PBEsol run on ordered CdS0.1Se0.9 (Cm), +4.5% shear strain between [010] and [100] finished: average distance from each atom to its closest neighbor = 2.606 angstrom, shortest center-to-vertex distance in the S coordination polyhedron = 2.532 angstrom, d_max from S to its first coordination shell = 2.568 angstrom
PBE run on C2SiTi (P6_3mc), +2.25% shear strain between [1-100] and [0001] finished: average distance from each atom to its closest neighbor = 1.923 angstrom, shortest center-to-vertex distance in the C coordination polyhedron = 1.885 angstrom, d_max from C to its first coordination shell = 2.122 angstrom
PBEsol run on CoRuSi2V2 (R-3m), -1.5% biaxial strain in the (0001) plane, other dimensions held finished: average distance from each atom to its closest neighbor = 2.361 angstrom, shortest center-to-vertex distance in the Ru coordination polyhedron = 2.411 angstrom, d_max from Ru to its first coordination shell = 2.538 angstrom
PBEsol run on ZnMn2Se4 (Fd-3m), +1.5% uniaxial strain along [001], other dimensions held finished: average distance from each atom to its closest neighbor = 2.466 angstrom, shortest center-to-vertex distance in the Mn coordination polyhedron = 2.530 angstrom, d_max from Mn to its first coordination shell = 2.547 angstrom
PBE run on AlPb2 (I4/mmm), on the lattice of Sn2Al finished: average distance from each atom to its closest neighbor = 3.058 angstrom, ⟨d⟩ from the Pb site to its 13 NNs = 3.349 angstrom
r2SCAN run on O14SnTi3Y4 (R-3m), +3% shear strain between [1-100] and [11-20] finished: average distance from each atom to its closest neighbor = 2.026 angstrom, shortest center-to-vertex distance in the Sn coordination polyhedron = 2.034 angstrom, d_max from Sn to its first coordination shell = 2.064 angstrom
PBEsol run on BiS3Sb, 2D form, +0.8% biaxial strain in its plane finished: average distance from each atom to its closest neighbor = 2.551 angstrom, distance between the outermost atomic planes = 6.575 angstrom, shortest center-to-vertex distance in the S coordination polyhedron = 2.476 angstrom, d_max from S to its first coordination shell = 2.647 angstrom
r2SCAN run on Ge2Si2Ti3V (Pm), +2.4% biaxial strain in the (010) plane, other dimensions held finished: average distance from each atom to its closest neighbor = 2.528 angstrom, shortest center-to-vertex distance in the Ge coordination polyhedron = 2.570 angstrom, d_max from Ge to its first coordination shell = 3.033 angstrom
r2SCAN run on ordered ZnSe0.2Te0.8 (Imm2), +2.25% biaxial strain in the (001) plane, other dimensions held finished: average distance from each atom to its closest neighbor = 2.610 angstrom, shortest center-to-vertex distance in the Zn coordination polyhedron = 2.504 angstrom, d_max from Zn to its first coordination shell = 2.698 angstrom
PBE run on CGeInNb (R3m), on the lattice of GaNbCGe finished: average distance from each atom to its closest neighbor = 2.179 angstrom, first-shell ⟨d⟩ at the In site = 2.118 angstrom
rev-vdW-DF2 run on Fe3SSe2 (P4/nmm), +1.6% biaxial strain in the (001) plane, other dimensions held finished: average distance from each atom to its closest neighbor = 2.236 angstrom, shortest center-to-vertex distance in the Fe coordination polyhedron = 2.164 angstrom, d_max from Fe to its first coordination shell = 2.605 angstrom
r2SCAN run on HfN2W (P-6m2), +3% uniaxial strain along [1-100], other dimensions held finished: average distance from each atom to its closest neighbor = 2.210 angstrom, shortest center-to-vertex distance in the W coordination polyhedron = 2.185 angstrom, d_max from W to its first coordination shell = 2.291 angstrom
rev-vdW-DF2 run on ordered W0.5Mo0.5Te2 (P-3m1), +1.5% biaxial strain in the (0001) plane, other dimensions held finished: average distance from each atom to its closest neighbor = 2.745 angstrom, shortest center-to-vertex distance in the W coordination polyhedron = 2.747 angstrom, d_max from W to its first coordination shell = 2.747 angstrom
PBEsol run on GaS, sheet, on the lattice of GaSe finished: average distance from each atom to its closest neighbor = 2.382 angstrom, distance between the outermost atomic planes = 4.448 angstrom, ⟨d⟩ from the S site to its 3 NNs = 2.382 angstrom
LDA run on N3NbTaV (P3m1), +3% uniaxial strain along [0001], other dimensions held finished: average distance from each atom to its closest neighbor = 2.157 angstrom, shortest center-to-vertex distance in the V coordination polyhedron = 2.106 angstrom, d_max from V to its first coordination shell = 2.114 angstrom
PBEsol run on Ba2HfO6Zr (P4/mmm), on the lattice of Ba2ZrTiO6 finished: average distance from each atom to its closest neighbor = 2.201 angstrom, ⟨d⟩ from the Hf site to its 6 NNs = 2.032 angstrom